Computed values

- Sr$_{8}$Ca$_{2}$Mg (C2/m): DFT-r2SCAN Mg quadrupolar coupling magnitude 2.04 MHz, highest-frequency Mg NQR line 0.578 MHz
- RhSi$_{3}$P$_{3}$ (P1): DFT-HSE06 theoretical smallest valence-to-conduction band separation at the same k-point 1.50 eV, theoretical band-gap energy (incl. SOC) 1.28 eV
- C$_{8}$H$_{6}$N$_{2}$O$_{4}$ (C222$_{1}$): r²SCAN with spin–orbit coupling spin-splitting energy ΔE (VB) 0.00 meV, magnitude of the conduction-band spin splitting 0.00 meV
- Sc$_{2}$Mg$_{3}$Zr$_{2}$ (Cmmm): DFT-r2SCAN occupation n_3d per Sc atom 2.0, normalized first moment of the occupied Sc 3d projected density of states about E$_{F}$ -0.94 eV, occupation n_4d per Zr atom 3.1, normalized first moment of the occupied Zr 4d projected density of states about E$_{F}$ -1.05 eV
- Sr6ZnIn5 (Cmmm): DFT-r2SCAN worst-axis ρ$_{0λ}$ 25.1 ×10⁻¹⁶ Ω m²
- Ca3La3Ni4 (Amm2): DFT-r2SCAN worst-axis ρ$_{0λ}$ 34.7 ×10⁻¹⁶ Ω m²
- Nb$_{2}$RhPt$_{6}$ (C2/m): DFT-r2SCAN partial DOS of Nb 4d states at E$_{F}$ per eV and Nb atom 0.44, partial DOS of Rh 4d states at E$_{F}$ per eV and Rh atom 0.66, partial DOS of Pt 5d states at E$_{F}$ per eV and Pt atom 0.41
- ordered Hg$_{0.5}$Zn$_{0.5}$O (Pna2$_{1}$): r²SCAN shifted to the HSE06 gap long-wavelength index of refraction 2.05, optical permittivity ε$_{opt}$ 4.20, real refractive index (589 nm) 2.14, long-wavelength Δn 0.316, birefringence at 589 nm 0.363, Abbe number (ν$_{d}$) 12